When an ordered monolayer of the phosphonic acid C12H27O3P (R-PO(OH)2 → RPO3H* + ½ H2, R = dodecyl) on clean β-Mo2N(001) (3.69 molecules/nm², 2 per cell) is calculated with r²SCAN+rVV10 on rev-vdW-DF2 geometries (remark: not checked against measurements; r2SCAN+rVV10's magnetism here may be an artefact), the surface work function prior to functionalisation is 3.80 eV.
We ran optB88-vdW on rev-vdW-DF2 geometries on an ordered monolayer of the thiol C18H38S (R-SH → RS* + ½ H2, R = octadecyl) on (110) face of bare copper (4.46 molecules/nm², 2 per cell) (remark: not checked against measurements; noisy by about 0.05 eV) and found that its surface work function prior to functionalisation is 4.74 eV.
We ran rev-vdW-DF2 on an ordered monolayer of the carboxylic acid C13H23F3O2 (R-COOH → RCOO* + ½ H2, R = 12,12,12-trifluorododecyl) on bare Ta(110) (3.72 molecules per nm², 2 per cell) (remark: not checked against measurements) and found that its surface work function prior to functionalisation is 5.06 eV.
When an ordered monolayer of the amine C4H11N (R-NH2 → RNH2*, R = butyl) on (0001) face of bare titanium (5.39 molecules/nm², 2 per cell) is calculated with r²SCAN+rVV10 on rev-vdW-DF2 geometries (remark: not checked against measurements; r2SCAN+rVV10's magnetism here may be an artefact), the surface work function prior to functionalisation is 4.63 eV.